DFT results

YRhInGa4 [P4/mmm] / r2SCAN / electron occupation of the 4d subshell per yttrium atom: 2.4 / occupied Y 4d band center relative to the Fermi level: -2.81 eV / electron occupation of the 4d subshell per rhodium atom: 8.4 / occupied Rh 4d band center relative to the Fermi level: -3.06 eV / electron occupation of the 5s subshell per indium atom: 1.0 / occupied In 5s band center relative to the Fermi level: -5.98 eV
tetragonal Ba₂SrCr₂O₆ [I4/mmm] / HSE06 / calculated Eg (direct): 2.00 eV
orthorhombic BaLu₂Te₄ [Pnma] / r2SCAN+rVV10 / mean atoms-in-molecules (AIM) charge on Ba: 1.41 e / mean atoms-in-molecules (AIM) charge on Lu: 1.82 e / mean atoms-in-molecules (AIM) charge on Te: -1.26 e
SrCaB5O9Cl·H2O [P1] / r2SCAN / modulus of rigidity: 51.2 GPa / Young's modulus (Y): 128 GPa / Poisson coefficient: 0.25 / density ρ: 3.02 g/cm^3 / incompressibility K: 82.2 GPa / universal elastic anisotropy index: 0.78
tetragonal TaCo₂Ir [I4̄m2] / r2SCAN / formation energy: -0.27 eV atom⁻¹
Na2MnI2Cl2 [C2/m] / r2SCAN+U+rVV10 / zz component of the Na electric-field-gradient tensor in its principal axis system: 0.179 ×10²¹ V/m² / electric field gradient asymmetry η at the sodium nucleus: 0.90 / absolute value of eQV_zz/h at the sodium nucleus: 0.450 MHz / highest nuclear quadrupole resonance frequency of sodium: 0.253 MHz / zz component of the Mn electric-field-gradient tensor in its principal axis system: -5.43 ×10²¹ V/m² / electric field gradient asymmetry η at the manganese nucleus: 0.00
tetragonal Nb₅Cu₄Ge₄ [I4/m] / r2SCAN / calculated Eg: 0.00 eV
monoclinic Ca₂Co₂Ge₂C [C2/m] / r2SCAN / electron occupation of the 2p subshell per carbon atom: 3.4 / occupied C 2p band center relative to the Fermi level: -3.93 eV